Computed values

Task: estimate the r²SCAN result for silver potassium carbonate (KAgCO3) in Ibca.
Answer: elastic constant (C44) 7.4 GPa, elastic constant (C55) 16.1 GPa and elastic constant (C66) 15.3 GPa

Task: estimate the r2SCAN+rVV10 result for RaAu2F12 in P-4m2 (remark: elastically unstable).
Answer: elastic constant (C11) 19.0 GPa, elastic constant (C12) 20.5 GPa, elastic constant (C13) 13.3 GPa, elastic constant (C33) 28.6 GPa, elastic constant (C44) 4.4 GPa and elastic constant (C66) 10.0 GPa